Within hybrid DFT (HSE06), the (110) surface of LaOH (F-43m) (7.9 Å film) is found to have a slab thickness between the outermost nuclei of 6.502 Å and a minimum nearest-neighbour distance of 2.287 Å.